DFT results

When Mg2Sc3TiC2Sn2 (space group Fmmm) is calculated with LDA (remark: doubtful: it includes the strain energy of another functional's geometry), the energy relative to the composition-weighted average of MgSc<sub>2</sub>CSn and MgTi<sub>2</sub>CSn in their P4/mmm forms is 9.091 meV atom⁻¹.